Simulation summary

Crystal & Space group & Functional & R(450 nm) [%] & R(550 nm) [%] & R(633 nm) [%] & R(650 nm) [%] \\
\hline
ScCu$_{2}$Al & Fm$\bar{3}$m & r²SCAN & 35 & 50 & 58 & 59 \\
Sc$_{2}$ZrCu & P4/mmm & r²SCAN & 53 & 56 & 53 & 54 \\
Y$_{6}$RuZn$_{5}$ & Cmmm & r²SCAN & 48 & 49 & 47 & 47 \\
ZnSn$_{2}$Bi & R3m & r2SCAN+rVV10 & 76 & 71 & 77 & 78 \\
CaLa$_{2}$Pd$_{9}$ & P4/mmm & r²SCAN & 47 & 47 & 48 & 48 \\
Y$_{4}$Rh$_{3}$Ga$_{16}$ & P4/mmm & r²SCAN & 58 & 58 & 60 & 61 \\
YCoNiSi$_{2}$ & I$\bar{4}$m2 & r²SCAN & 37 & 39 & 48 & 51 \\
PtSi & R$\bar{3}$m & r²SCAN & 50 & 60 & 60 & 62 \\
Rh$_{3}$Zn & Cmmm & r²SCAN & 67 & 75 & 78 & 79 \\
La$_{2}$Rh$_{2}$Sb & P4/mbm & r²SCAN & 47 & 49 & 53 & 53 \\
Mg$_{2}$RhGa$_{3}$ & P6$_{3}$/mmc & r²SCAN & 56 & 60 & 60 & 59 \\
AuZnIn$_{4}$ & P4/mmm & r²SCAN & 77 & 83 & 81 & 81 \\
CaRuZn & Imma & r²SCAN & 57 & 59 & 59 & 58 \\
Ta6NiRu5 & Immm & r²SCAN & 56 & 52 & 53 & 53 \\
Hf2CoAs2 & P63/mmc & r²SCAN & 51 & 52 & 57 & 57 \\
LaNiRhSi$_{2}$ & P4/nmm & r²SCAN & 48 & 47 & 44 & 44 \\
Ba$_{4}$AgTi$_{3}$O$_{12}$ & Im$\bar{3}$m & r²SCAN & 15 & 10 & 8 & 9 \\
YCoBC & P4/nmm & r²SCAN & 48 & 45 & 51 & 53 \\
Ti2TaSi2 & P4/mbm & r²SCAN & 46 & 50 & 50 & 51 \\
Pd$_{6}$Zn$_{5}$In & Cmmm & r²SCAN & 44 & 54 & 63 & 65 \\
La2MgAg3Sn4 & P-4m2 & r²SCAN & 52 & 51 & 54 & 54 \\
LaIn$_{4}$ & Imma & r²SCAN & 65 & 70 & 72 & 72 \\
Cs$_{3}$CaIn$_{2}$Br$_{9}$ & P$\bar{3}$m1 & r2SCAN+rVV10 & 9 & 6 & 8 & 8 \\
MgZn$_{2}$Al$_{3}$ & Immm & r²SCAN & 81 & 75 & 73 & 72 \\
Ag$_{6}$Zn$_{7}$ & R$\bar{3}$m & r²SCAN & 70 & 69 & 71 & 71 \\
Ca3Al2Sn2 & Immm & r²SCAN & 47 & 48 & 47 & 46 \\
Y$_{2}$CuGa$_{2}$Ge & P$\bar{6}$m2 & r²SCAN & 38 & 44 & 47 & 48 \\
Au2SbSe & R-3m & r²SCAN & 64 & 68 & 68 & 69 \\
FeNi$_{3}$Pt$_{4}$ & I4/mmm & r²SCAN & 68 & 66 & 66 & 66 \\
ScPt$_{9}$Sn$_{2}$ & P4/mmm & r²SCAN & 61 & 63 & 58 & 56 \\
GdIn$_{3}$ & Pm$\bar{3}$m & r²SCAN & 66 & 69 & 71 & 72 \\
Mg$_{6}$Pd$_{5}$Sb & Immm & r²SCAN & 62 & 66 & 66 & 67 \\